Calculated properties

detailed balance with unit sticking on r2SCAN+rVV10//rev-vdW-DF2 run on CH₂CH₂CH₂CH₂CH₂CH₂CH₂CH₂ ring adsorbed on Rh(100) (remark: the same calculation in rev-vdW-DF2 missed its lab check on binding energies) finished: log₁₀ of the desorption rate coefficient in s⁻¹ at 200 °C = 4.0, log₁₀ of the desorption rate coefficient in s⁻¹ at 300 °C = 6.1, log₁₀ of the desorption rate coefficient in s⁻¹ at 400 °C = 7.6
HSE06 run on germanium, In_{Ge}-V_{Ge} associate, at the measured lattice, charge 0, spin 1/2, about C2h symmetry, nucleus: Ge with 4 Ge at 2.45 to 2.48 Å, 4.16 Å from the atom with the most spin, mean of 2 alike (remark: probably depends on the cell's size; sensitive to the k-mesh; rough, as it's sensitive to the k-mesh; the isotropic part lacks core polarization) finished: ⁷³Ge Fermi contact hyperfine interaction = -12.1 MHz, ⁷³Ge dipolar hyperfine constant T (A∥ = a_iso + 2T) = -0.82 MHz
CCSD(T)//ωB97X-D3(BJ) run on IrCl(CO)₃ + Si₂H₆ → IrH(CO)₃ + SiH₃SiH₂Cl (gas-phase ligand exchange) (remark: not checked against measurements; its basis overbinds saddles with such heavy atoms, so the barrier is probably too low) finished: 298 K enthalpy of the transition structure for elementary step 2 of 2 on the singlet PES relative to infinitely separated reactants = 40.6 kJ mol⁻¹
r2SCAN run on amorphous In-Ga-Zn oxide (In:Ga:Zn = 2:3:1), Zn atom (bonded to 5 O; 2.84 Å from the defect) at an O vacancy holding two H (charge +2; as one H on metal and a hydroxyl; the missing O was bonded to 1 In, 2 Ga and 1 Zn; nearest metals Ga at 1.8 Å, Ga at 2.3 Å, In at 2.4 Å, Zn at 2.8 Å and Ga at 3.4 Å) (remark: such values missed their lab check; a learned potential made the glass) finished: ⁶⁷Zn C_Q = 21.8 MHz, asymmetry ηQ of the quadrupole coupling tensor = 0.89
PBEsol run on isolated Al adatom at an Mg-alloyed B-type step edge on Al(111) (Mg in alternate edge sites) (remark: the same calculation in r2SCAN+rVV10 missed its lab check on barriers; the added element's arrangement is assumed) finished: activation energy for adatom hopping on the upper terrace = 0.076 eV, Ed for hopping along the lower side of the step edge = 0.488 eV, descent saddle-point energy for the hop mechanism, relative to the upper-edge adsorption site = 0.746 eV, Ehrlich–Schwöbel barrier via hopping (saddle-point energy at the step minus that on the terrace) = 0.710 eV, step-descent barrier by exchange, from the upper step edge = 0.010 eV, ES barrier for descent by exchange, E_saddle(step) − E_saddle(terrace) = -0.027 eV
r2SCAN-D4//ωB97X-D3(BJ) run on the gas-phase protolysis Ti(NH2)F3 + NH3 → Ti(NH2)2F2 + HF (remark: the same calculation in ωB97M-V missed its lab check on transition metals' reaction enthalpies) finished: enthalpy of reaction at 298 K = 105.2 kJ mol⁻¹
rev-vdW-DF2 run on diamond(111) fully terminated by H, one H per top-layer C atom, ordered monolayer of the alkyne C12H5F17 (C-H* + R-C≡CH → C-CH=CHR*, R = 1H,1H,2H,2H-perfluorodecyl) (remark: not checked against measurements; a small difference, which magnifies errors) finished: reaction energy per additional molecule as coverage goes from 2.61 to 3.04 nm⁻² (negative if favourable) = -2.5 eV, reaction energy per additional molecule as coverage goes from 3.04 to 3.65 nm⁻² (negative if favourable) = -1.5 eV
RPBE on r2SCAN geometries run on Ti-site P in amorphous Ti₄₇N₃₃O₂₀, mean over sites (remark: not checked against measurements; a learned potential made the glass; sites were chosen for an easy hop of the host's atom) finished: jump barrier into an adjacent titanium vacancy = 0.86 eV
HSE06 ΔSCF on r2SCAN+rVV10 geometries run on β-Si₃N₄(0001) slab terminated by 6.0 NH₂ and 6.0 NH per square nanometer of surface, Hf atom (in a molecule with no bond to the surface; bonded to 4 O) of intact adsorbed Hf(OtBu)4, coverage 0.67 per nm² (remark: not checked against measurements; less sure for a transition metal in a compound) finished: core-level Hf 4f7/2 binding-energy shift (relative to Hf bonded to 4 O in gaseous Hf(OtBu)4) = -0.35 eV
r2SCAN run on zirconium nitride (space group Fm3̄m), under a constant hydrostatic pressure of 4 GPa, in tension along [111], other stresses relaxed, stress and strain counted from the hydrostatic state finished: lateral strain normal to both the tensile axis and [11̄0] at 15% elongation = -3.4 %, lateral strain normal to both the tensile axis and [11̄0] at 17.5% elongation = -3.7 %, lateral strain normal to both the tensile axis and [11̄0] at 20% elongation = -3.9 %
optB86b-vdW run on 5L WSe₂ with AbA/CaC/BcB/AbA/BaB stacking, sites lettered from the bottom, anions in capitals (remark: not checked against measurements; sensitive to the choice of valence shells) finished: layer-layer binding energy per vdW interface = 24.98 meV Å⁻²
transition-state theory on RPBE//r2SCAN+rVV10 run on bare InN(112̄0), reaction NH3(g) → NH2* + H* (dissociative adsorption; NH2 goes to the In atom and H to the N atom) at two bonded surface atoms (bare In and bare N), 1.40 nm² cell (remark: r2SCAN+rVV10 missed its lab check on barriers) finished: log10(rate/s⁻¹) per free site from the gas at 1 Torr, 400 °C = 0.9, log10(rate/s⁻¹) per free site from the gas at 1 Torr, 550 °C = 1.3, log10(rate/s⁻¹) per free site from the gas at 1 Torr, 700 °C = 1.5, log10 of the rate constant in s⁻¹ from the adsorbed state at 400 °C = 5.7, log10 of the rate constant in s⁻¹ from the adsorbed state at 550 °C = 7.2, log10 of the rate constant in s⁻¹ from the adsorbed state at 700 °C = 8.1
r2SCAN on HSE06 geometries run on 4H-silicon carbide (space group P6₃mc), Si_{C}-Ti_{Si} associate, 4H polytype, charge +1, spin 1/2, on the quasi-cubic site of C and the quasi-cubic site of Si, about C3v symmetry, nucleus: Ti with 4 C at 1.97 to 2.16 Å and 4 Si at 2.49 to 2.57 Å, part of the defect, 2.49 Å from the atom with the most spin (remark: transition-metal guests' couplings missed their lab check; much of the isotropic part may be the PAW potential's error; the orbital term is left out, and may be large; in a test radical the isotropic part was over 25% off the all-electron value) finished: ⁴⁷Ti isotropic hyperfine coupling constant = 1.96 MHz
PBEsol run on wurtzite-structure ZnO with 2.08% cation-site occupancy by germanium and 2.08% charge-compensating metal-site vacancies, stress-free, one quasi-random Zn46GeO48 cell, lowest unconstrained path found for polarization reversal in 48 formula units (remark: not checked against measurements) finished: ΔEsw (switching barrier) = 52.1 meV per formula unit
PBEsol ΔSCF on r2SCAN+rVV10 geometries run on clean RuAl(110), N atom (bonded to 2 C and Ta, and to Ru of the surface; one of 2 alike) of intact adsorbed Ta(NMe2)5, coverage 1.00 per nm² (remark: not checked against measurements; at best metastable, as a reacted form is lower) finished: core-level N 1s binding-energy shift (relative to N bonded to 2 C and Ta in gaseous Ta(NMe2)5, a mean over 5 such atoms, after adding the adsorbate-free surface's work function) = 0.46 eV
a mean-field microkinetic model on RPBE//rev-vdW-DF2 (worse than guessing on published processes) run on Ir grown on Ir(111) by thermal ALD with alternating CpIr(CO)2 and N₂O pulses, doses: 10 Pa for 2 s then 100 Pa for 10 s, with 5 s purges (remark: this model missed its lab check; the precursor already loosens a ligand as it lands; the model has no sink for the precursor's carbon, so any that stays limits growth) finished: T_min of the ALD window (scan range 50–400 °C) = 400 °C
rev-vdW-DF2 run on Ru(0001) + 1/4 ML O (hcp hollows, 2×2), band of the C-C stretch of CH3 bonded to C (2 modes per cell) at the reacting site after the step ZnEt2 → ZnEt* + Et*, 1.0 nm² cell (remark: such values missed their lab check in r2SCAN+rVV10; the product may have lower forms) finished: intensity-weighted average harmonic wavenumber = 990 cm^-1
PBEsol on r2SCAN geometries run on tungsten disilicide (space group I4/mmm), Ga_{Si}, rich limits set by the pure elements or spontaneous vacancies, ignoring other compounds (remark: not checked against measurements; may not be converged with the cell's size) finished: heat of solution of bulk gallium at the W-rich limit = -0.13 eV, heat of solution of bulk gallium at the Si-rich limit = 0.54 eV
HSE06 on r2SCAN geometries run on amorphous In-Ga-Zn oxide (In:Ga:Zn = 1:3:2), Ga atom (neighbours O at 1.82, 1.85 and 1.86 Å; nearest metal Ga at 3.04 Å; 1.83 Å from the defect) with the most spin in its sphere at an O vacancy with one H 3.6 Å away (charge 0; as H on metal; the missing O was bonded to 1 Ga and 3 Zn; the metals nearest to the vacant site are Zn at 1.4 Å, Ga at 1.8 Å, Ga at 3.2 Å, Zn at 3.4 Å and Ga at 3.6 Å) (remark: a learned potential made the glass; this form is never the stable one in HSE06) finished: s-like net spin within the atom's PAW radius = 0.085 electrons, p-orbital spin population in the atom's PAW sphere = 0.106 electrons, local d spin magnetization in the PAW sphere = 0.010 electrons
HSE06 run on CdMg₃Te₄ (space group P4̄3m), Co_{Mg}, an ordered alloy (remark: this method missed its lab check on levels) finished: PL band width W(300 K) for hole capture by the -1 state = 0.25 eV
PBEsol on r2SCAN geometries run on Al₃Ni₂ (space group P3̄m1), Si dissolved, rich limits set by the pure elements or spontaneous vacancies, ignoring other compounds (remark: the same calculation in r2SCAN missed its lab check; this route is in doubt) finished: Q (V_Ni mechanism, equilibrium, Ni-rich, from the most stable site) = 7.38 eV, equilibrium Ea for Ni-vacancy-assisted diffusion from the ground-state site, Al-rich = 3.23 eV
PBEsol on HSE06 geometries run on silicon, Au_{Si}-Feᵢ associate, charge +1, spin 1, about Cs symmetry, nucleus: Fe with 9 Si at 2.42 to 2.86 Å and 1 Au at 2.59 Å, part of the defect and with the most spin (remark: another electronic state than HSE06's; may be spin-contaminated) finished: integrated spin magnetization in the atom's Voronoi volume = 1.884 electrons
r2SCAN-D4//ωB97X-D3(BJ) run on the reactant complex of the gas-phase abstraction WH2Cp2 + CF3 → WHCp2 + CHF3, doublet (remark: not checked against measurements; strong spin-orbit coupling is left out) finished: H − H(separated reactants) at 298 K = -39.8 kJ mol⁻¹
LDA run on α-In₂Se₃-type monolayer of In₂SSe₂ (Se-In-S-In-Se from the bottom), relaxed from a polar start, fourfold metal below and sixfold above (remark: not checked against measurements) finished: computed E_gap = 0.82 eV